{"formula": "monoclinic ordered WS0.75Se1.25", "sg": "Cm, no. 8", "case": "+3% [010] uniaxial strain", "xc": "PBE+D3(BJ)", "largest Se–ligand distance in the first coordination shell [angstrom]": 2.548, "average transverse strain [%]": -0.530}
{"formula": "orthorhombic Cd3Zn3S5Se", "sg": "Pmm2, no. 25", "case": "under 4 GPa", "xc": "GGA-PBEsol", "largest Se–ligand distance in the first coordination shell [angstrom]": 2.648, "ΔV/V_0 [%]": -4.083}
{"formula": "monoclinic PtPdSe4", "sg": "P21/c, no. 14", "case": "under biaxial strain of +3% in the (001) plane", "xc": "rev-vdW-DF2", "largest Se–ligand distance in the first coordination shell [angstrom]": 2.532, "strain perpendicular to the (001) plane [%]": -10.02}
{"formula": "monoclinic Cd3S2Se", "sg": "C2/m, no. 12", "case": "under biaxial strain of -3.6% in the (001) plane", "xc": "GGA-PBEsol", "largest Se–ligand distance in the first coordination shell [angstrom]": 2.801, "strain perpendicular to the (001) plane [%]": 3.392}
{"formula": "monoclinic MnSe2O6", "sg": "P21/c, no. 14", "case": "+1.5% [001] uniaxial strain", "xc": "r²SCAN", "largest Se–ligand distance in the first coordination shell [angstrom]": 1.739, "average transverse strain [%]": -0.495}
{"formula": "orthorhombic CsAuSe", "sg": "Cmcm, no. 63", "case": "under biaxial strain of +0.75% in the (001) plane", "xc": "GGA-PBEsol", "largest Se–ligand distance in the first coordination shell [angstrom]": 2.423, "strain perpendicular to the (001) plane [%]": -0.556}
{"formula": "orthorhombic ordered W0.75Mo0.25Se2", "sg": "Imm2, no. 44", "case": "under biaxial strain of +1% in the (001) plane", "xc": "PBE+D3(BJ)", "largest Se–ligand distance in the first coordination shell [angstrom]": 2.542, "strain perpendicular to the (001) plane [%]": -0.253}
{"formula": "β-copper(II) selenide", "xc": "GGA-PBEsol", "largest Se–ligand distance in the first coordination shell [angstrom]": 2.448}
{"formula": "triclinic Na2H4NiSe2O10", "sg": "P-1, no. 2", "case": "under biaxial strain of +2% in the (100) plane", "xc": "GGA-PBE", "largest Se–ligand distance in the first coordination shell [angstrom]": 1.703, "strain perpendicular to the (100) plane [%]": -1.453}
{"formula": "InNbS2Se2", "sg": "Pm", "case": "+0.75% uniaxial strain along [001]", "xc": "PBE+D3(BJ)", "largest Se–ligand distance in the first coordination shell [angstrom]": 2.740, "average transverse strain [%]": -0.057}
{"formula": "W2MoS3Se3", "sg": "Cm", "case": "-0.8% biaxial strain in the (001) plane", "xc": "PBE+D3(BJ)", "largest Se–ligand distance in the first coordination shell [angstrom]": 2.537, "strain perpendicular to the (001) plane [%]": 0.221}
{"formula": "monoclinic W3MoSe4Te4", "sg": "Pm, no. 6", "case": "+2.4% [100] uniaxial strain", "xc": "rev-vdW-DF2", "largest Se–ligand distance in the first coordination shell [angstrom]": 2.573, "average transverse strain [%]": -0.492}